First-principles data

At the DFT (PBEsol) level, diffusion of H on interstitial sites along the (10-12) twin boundary in TaN of WC type (remark: not checked against measurements) shows a ΔE$_{seg}$ (reference: same defect in bulk TaN, negative = segregation favored) of -1.33 eV.